{"compound": "nickel monosilicide (NiSi)", "space_group": "Pnma", "system": "vacancy-assisted Pt migration, starting from Pt on Si's site and a vacancy of Si, whose lowest pair has Pt moved to Ni's site, axes b < a < c", "method": "DFT (r2SCAN)", "Bader charge of Pt (in the lowest state) [e]": -1.50, "magnetic moment of Pt (in the lowest state) [μB]": 0, "relaxation volume (in the lowest state) [Å³]": -1.8, "shortest Pt-Si distance (in the lowest state) [Å]": 2.35, "shortest Pt-Ni distance (in the lowest state) [Å]": 2.65}
{"compound": "dissociation of adsorbed Hf(NH3)Cl into adsorbed Hf(NH3) and Cl on the Hf/N-terminated HfN(100) surface", "method": "rev-vdW-DF2", "remark": "this method puts whole depositions too far uphill", "reaction energy (each species adsorbed separately) [eV]": 0.64}
{"compound": "a shorted capacitor of tetragonal (P4mm) BaTiO3 (001) between Pt(001) electrodes", "system": "17 cation planes thick, ending in BaO, fcc Pt strained to fit the film, abrupt single-domain model, with Pb in place of all the outermost cations at its top interface, at the bottom electrode", "method": "r²SCAN+rVV10", "remark": "this method missed its lab check; includes any change in the interface's bonding", "change in the electron barrier on polarization switching (pointing away from the electrode minus toward it) [eV]": -0.49, "effective screening length [Å]": -0.062}
{"compound": "isolated Co adatom on Cu(110) under 3% biaxial compressive strain", "method": "r²SCAN+rVV10", "remark": "not checked against measurements", "hopping diffusion barrier in the easiest direction [eV]": 0.223, "hopping diffusion barrier in the second easiest direction [eV]": 1.350, "barrier for exchange with a surface atom [eV]": 0.240}
{"compound": "InGaZnO4 (space group R3m) doped with 1.4×10²¹ cm⁻³ Sb on 11.1% of the Zn sites", "system": "crystal with Ga and Zn in separate layers, periodic array of neutral dopants, at the undoped r2SCAN lattice, site symmetry m, no spin-orbit coupling", "method": "HSE06 on r²SCAN geometries", "remark": "this method missed its lab check; another form is close in energy, and other methods may prefer it", "calculated change in the band gap on doping (between the host-like band edges) [eV]": 0.485}
{"compound": "fluorinated (-111) facet of m-HfO2 (θ_F = 18.3 nm⁻²)", "system": "surface Hf atom (bonded to 5 F and 2 O, and to C of the adsorbate; 0.8 Å below the adsorbate-free surface's top heavy atom) beside intact adsorbed MgCp2, coverage 0.76 per nm²", "method": "r²SCAN ΔSCF on r²SCAN+rVV10 geometries", "remark": "its lab check passed, but had no case like this; the surface is metastable, as it has a lower form; partly dissociated, with a bond stretched by over 18%; its calibration, in a metal, may not carry over; a bond of the surface opens; less sure, as electrons probably drifted into a level that the hole pulls down; less sure for a transition metal in a compound", "core-level Hf 4f7/2 binding energy (from the vacuum level of the adsorbate-free surface, calibrated to one measured line) [eV]": 25.19}
{"compound": "H-Ge(111) surface with each top Ge atom singly terminated", "system": "etch step (*Ge)GeCl3 + HF(g) → *GeH + GeCl3F(g) (HF breaking the last Ge-Ge back bond), 1.25 nm² cell", "method": "rev-vdW-DF2//r²SCAN+rVV10", "remark": "not checked against measurements", "adsorption energy before reaction (negative if bound) [eV]": -0.25, "reaction energy (from the separated reactants to the separated products) [eV]": 0.63, "reaction energy (from the separated reactants to the adsorbed products, before desorption) [eV]": 0.37, "desorption energy of the gaseous product [eV]": 0.25}
{"compound": "wurtzite zinc oxide", "system": "Li-Li pair (Li_Zn–Li_i), charge 0, atom: O with 2 Li at 1.95 to 1.96 Å and 3 Zn at 1.97 to 2.00 Å, 1.9 Å from the defect", "method": "HSE06 ΔSCF on r²SCAN geometries", "remark": "such values missed their lab check", "core-level O 1s binding-energy shift (relative to the perfect crystal) [eV]": -0.15}
{"compound": "Si/Ti-terminated Ti5Si3(0001) with one Ti atom 0.2 Å below the surface replaced by As", "method": "rev-vdW-DF2", "remark": "a whole plane shifted sideways, so it may depend on the slab's size", "height of As above the clean surface's top atoms [Å]": -0.40, "displacement of As from the lattice site [Å]": 0.35, "distance from As to the nearest Ti [Å]": 2.71, "distance from As to the nearest Si [Å]": 2.77, "Bader charge of As [e]": -0.91, "largest displacement of a host atom [Å]": 0.45}
{"compound": "HfB2", "space_group": "P6/mmm", "system": "dissolved Mn, rich limits set by the pure elements or spontaneous vacancies, ignoring other compounds", "method": "RPBE on r²SCAN geometries", "remark": "not checked against measurements; may not be converged with the cell's size; this route is in doubt", "equilibrium activation energy of diffusion as an interstitial, from its most stable site (Hf-rich) [eV]": 7.00, "equilibrium activation energy of diffusion as an interstitial, from its most stable site (B-rich) [eV]": 9.93}
{"compound": "gaseous SbO2Br", "system": "name: bromodioxoantimony", "method": "G0W0@ωB97X-D3(BJ)//ωB97X-D3(BJ)", "remark": "not checked against measurements", "binding energy of occupied level 8 (counted from the highest, with levels of like energy grouped) [eV]": 25.6, "binding energy of occupied level 9 (counted from the highest, with levels of like energy grouped) [eV]": 28.7, "binding energy of occupied level 10 (counted from the highest, with levels of like energy grouped) [eV]": 29.4}
{"compound": "zinc-blende SiGe", "space_group": "F-43m", "system": "B on Ge's site next to a vacancy of Si, an ordered alloy, net spin 0 μB at charge +1 and 1 μB at charge 0", "method": "DFT (r2SCAN)", "remark": "one charge would lose its carrier to a band; depends on the cell's size; from an extrapolated curve; such values missed their lab check", "relaxation energy (charge 0, from the geometry of charge +1) [eV]": 0.07, "Huang Rhys factor (charge 0, from the geometry of charge +1)": 7.2}